Simulation summary

Calculations on VFe2Ir (space group F-43m) with DFT-r2SCAN yield a net magnetic moment μ of 1.33 Bohr magnetons per atom.
With r²SCAN+rVV10, we obtain for ScVWO<sub>7</sub> (space group P2<sub>1</sub>3, no. 198) a net magnetic moment μ of 0.00 Bohr magnetons per atom.
With r²SCAN+rVV10, we obtain for MnPdSb6 (space group C2/m) a net magnetic moment μ of 0.00 Bohr magnetons per atom.
Calculations on α-cesium hydrogen difluoride with DFT-r2SCAN yield a net magnetic moment μ of 0.00 Bohr magnetons per atom.
Calculations on Li₂HgSnTe₄ (space group Pmn2₁) with r²SCAN+rVV10 yield a net magnetic moment μ of 0.00 Bohr magnetons per atom.
Calculations on Zr<sub>2</sub>GeN<sub>4</sub> (space group P2<sub>1</sub>/m, no. 11) with DFT-r2SCAN yield a net magnetic moment μ of 0.00 Bohr magnetons per atom.
With DFT-r2SCAN, we obtain for V<sub>2</sub>Mo<sub>5</sub>N<sub>8</sub> (space group P31m, no. 157) a net magnetic moment μ of 0.00 Bohr magnetons per atom.
Calculations on Lu<sub>2</sub>MgZrN<sub>4</sub> (space group I4/mmm, no. 139) with DFT-r2SCAN yield a net magnetic moment μ of 0.00 Bohr magnetons per atom.
Calculations on Pt<sub>3</sub>S<sub>2</sub> (space group R32, no. 155) with r²SCAN+rVV10 yield a net magnetic moment μ of 0.00 Bohr magnetons per atom.
With DFT-r2SCAN, we obtain for Nb<sub>3</sub>N (space group C222<sub>1</sub>, no. 20) a net magnetic moment μ of 0.00 Bohr magnetons per atom.
Calculations on Sr<sub>2</sub>NiGa<sub>5</sub>Si (space group P6<sub>3</sub>/mmc, no. 194) with DFT-r2SCAN yield a net magnetic moment μ of 0.00 Bohr magnetons per atom.
With r²SCAN+U, we obtain for GaAl<sub>3</sub>O<sub>6</sub> (space group P321, no. 150) a net magnetic moment μ of 0.00 Bohr magnetons per atom.
Calculations on LaAl<sub>2</sub>PBr<sub>6</sub> (space group P2/c, no. 13) with r²SCAN+rVV10 yield a net magnetic moment μ of 0.00 Bohr magnetons per atom.
With r²SCAN+U, we obtain for SrY2NiO5 (space group P4/mbm) a net magnetic moment μ of 0.00 Bohr magnetons per atom.
Calculations on silver antimonate (AgSbO<sub>3</sub>) (space group Fd-3m, no. 227) with r²SCANh yield a net magnetic moment μ of 0.00 Bohr magnetons per atom.
With DFT-r2SCAN, we obtain for HfVZn<sub>2</sub> (space group R3m, no. 160) (remark: the magnetic order is undecided) a net magnetic moment μ of 0.15 Bohr magnetons per atom.